First-principles data

Compound	Space group	System	Theory	Result
HfTa3C4	No. 221	neutral C vacancy (next to 2 Hf and 4 Ta), 32-atom host supercell	r2SCAN	near-Fermi-level density of states (DOS, window half-width ≈ 0.4 eV) 0.294 states/eV per atom
Sc3In2N5	C2/m	-	PET-OMat-S+D3(BJ) (machine-learned potential)	bulk modulus B 187 GPa